DyHS (space group P4/nmm); HSE06 (remark: 4f levels left out); calculated bandgap energy 0.81 eV